First-principles data

With GGA-PBEsol, we obtain for the (010) surface of SnGeO4 [P21/c] (9.3 Å film) an IP of 8.10 eV.
With LDA, we obtain for the (001) surface of Co [Fd-3m] (7.6 Å film) a DOS near EF (about ±0.2 eV) of 1.378 states/eV per atom, a spin polarization ratio near the Fermi energy of -74.85 % and a maximum local spin moment of 1.809 μB.
With PBE+D3, we obtain for a 2D slab of ordered InTe0.5Se0.5 [R3m, No. 160] (2-layer stack) a calculated minimum direct band gap of 0.748 eV.
Calculations on a neutral selenium vacancy (site 2 of 5) in Cd6SSe5 [Cm, No. 8] (pure-element reservoirs, 24-atom supercell) with GGA-PBE yield a formation energy E_f of 2.64 eV.
Calculations on Nb4W2TaMo3 [Amm2] with GGA-PBE yield a DOS near EF (about ±0.4 eV) of 0.709 states/eV per atom and a ΔH_mix relative to Nb2WMo2 (Fmm2) and Nb2WTa2 (Fmm2) of -27.89 meV per atom.
Calculations on the (100) surface plane of GaInTe5 [I-4, No. 82] (d_slab = 15.9 Å) with RPBE yield a calculated minimum direct band gap of 1.042 eV.
With SCAN, we obtain for CdSeSnTe [R3m, No. 160] a DOS near EF (about ±0.4 eV) of 0.141 states/eV per atom.
With GGA-PBE, we obtain for the (010) surface plane of SiV [Amm2, No. 38] (d_slab = 10.5 Å) an avg. NN distance rNN of 2.486 Å, a separation of the film's two opposite outermost atomic planes of 8.893 Å and a separation of the closest pair of atoms of 2.443 Å.
With PET-OMAD-S (machine-learned potential), we obtain for ordered Al0.75In0.25As [P-43m, No. 215] a V/N of 24.1 Å^3/atom.
Calculations on a 2D slab of MoSeS (molybdenum sulfide selenide) [P-3m1, No. 164] (2-layer stack) with PBE+D3(BJ) yield an E_vac − E_CBM of 4.56 eV.
Calculations on a substitutional tungsten impurity at the titanium site in C49 titanium disilicide (with 10% tungsten) with GGA-PBEsol yield a lattice parameter a of 3.504 Å, a unit-cell edge length b of 13.33 Å, a lattice parameter c of 3.565 Å, a mean dopant-site bond length (CN = 10) of 2.657 Å and a relative change in mean atomic volume of -0.277 %.
With RPBE, we obtain for a substitutional zinc impurity at the gallium site in ordered Ga0.5Al0.5N [P3m1, No. 156] (site fraction 1/9) (remark: doubtful: the moment doesn't fit the electron count, so bands are partly filled on this k-mesh) a total magnetic moment per cell of 0.824 μB and a maximum local spin moment of 0.151 μB.
Calculations on a substitutional gallium impurity at the tin site (site 2 of 2) in Ge3SiSn2 [P3m1, No. 156] (site fraction 1/8) with PET-OMat-S (machine-learned potential) yield an energy of substitution of -0.14 eV.
Calculations on Bi2AlRuO6 [R-3] with GGA-PBEsol yield a crystal density of 9.291 g/cm³, an avg. NN distance rNN of 2.021 Å, a lattice parameter a of 5.591 Å, a lattice parameter c of 12.72 Å, an average nearest-neighbor distance around Ru (CN = 6) of 2.050 Å and an average nearest-neighbor distance around Al (CN = 6) of 1.913 Å.
Calculations on Al substituting for Li in LiAuCu [Imma] (12.5% Al) with AM05 yield a DOS near EF (about ±0.4 eV) of 0.315 states/eV per atom.
Calculations on the (110) surface plane of B2 ruthenium aluminide (d_slab = 4.2 Å) with LDA yield a work function φ of 4.99 eV.